DFT results

Compound & Case & Theory & Ge-C distance (bond that the reaction forms) [Å] & Ge-C Mayer bond order (bond that the reaction forms) \\
\hline
first-order saddle point on the gas-phase ligand-exchange pathway from Rh(CH$_{2}$CHCH$_{2}$)(CO)$_{2}$ + GeH$_{4}$ to RhH(CO)$_{2}$ + GeH$_{3}$CH$_{2}$CHCH$_{2}$ & singlet path, step 2 of 2 & ωB97X-D3(BJ) & 2.17 & 0.71 \\